DFT results

r2SCAN meta-GGA gives zirconium incorporated on the gallium sublattice (ZrGa) in InGaZnO4 (P2/m, no. 10) (Ga and Zn ordered in rows, charge +1, atom: Ga with 5 O at 1.87 to 2.43 Å, 3.2 Å from the defect) a ground-state Bader charge of Ga of 1.91 e and a shift in the QTAIM atomic charge of Ga from its value in the defect-free crystal of -0.02 e.

r2SCAN meta-GGA gives ruthenium incorporated on the gallium sublattice (RuGa) in GaN (charge +1, atom: Ga with 4 N at 1.93 to 1.98 Å, 3.2 Å from the defect) a ground-state Bader charge of Ga of 1.61 e and a shift in the QTAIM atomic charge of Ga from its value in the defect-free crystal of 0.00 e.

r2SCAN on r2SCAN+rVV10 geometries gives a surface Ga atom (bonded to 4 O; 1.6 Å below the surface's top heavy atom; one of 4 alike) of OH-covered β-Ga2O3(010) (terminal hydroxyl density 5.8 nm⁻², bridging hydroxyl density 5.8 nm⁻²) a ground-state Bader charge of Ga of 1.89 e, a Bader charge on Ga in the core-hole state, including the charge of the hole of 2.30 e and a highest minus lowest initial-state Ga 2p3/2 core-level shift (CLS) among like atoms of 0.05 eV.

r2SCAN meta-GGA gives an interstitial Ga in p-OSG (SiCOH), CH3/Si = 2/3 (charge state q = +2, lowest-energy site per supercell, averaged over supercells) (remark: the glass is a bond-switching model) a Bader effective charge of Ga, positive for electron loss of 1.29 e and a total magnetization of 1 μ_B.